DFT results

Al3Ti [I4/mmm], free-standing 0.75 nm diameter [001] nanowire, D022 structure, 24 atoms per repeat, as Al18Ti6 by PBEsol on rescaled r2SCAN geometries (remark: this method missed its lab check on elements' work functions; partly reconstructed from the ideal cut) -> work function Φ 3.86 eV
clean Co(0001) surface, surface Co atom (bonded to 9 Co, and to W of the adsorbate; 0.1 Å below the adsorbate-free surface's top heavy atom) beside the adsorbed product of the step WCl5 → WCl4* + Cl*, at a coverage of 1.19/nm² by PBEsol ΔSCF on r2SCAN+rVV10 geometries (remark: its lab check passed, but had no case like this; the program warned about the relaxation's electronic state; the product may have lower forms; about the mean of a spin-split line) -> Co 2p3/2 CLS relative to the substrate component 0.30 eV